DFT results

DFT (LDA) predicts that neutral interstitial Zr in rhombohedral Ca2HfZrS6 (space group R3, rhombohedral) (pure-element reservoirs, 30-atom supercell) (remark: doubtful: it includes the strain energy of another functional's geometry) has a formation energy of -1.80 eV.
DFT-PBE predicts that tetragonal CoNiSi4(100) surface (space group P4/nmm, tetragonal) (thickness t = 3.8 Å) has a work function of 4.64 eV.
GLLB-SC gives Al2PAs (space group Pmn21) a computed smallest direct gap of 2.919 eV.
BLYP predicts that tetragonal HfZrGe2O8 (space group I-4, tetragonal) has a computed widest gap near the Fermi level of 3.998 eV and a computed gap between filled and empty levels of 3.998 eV.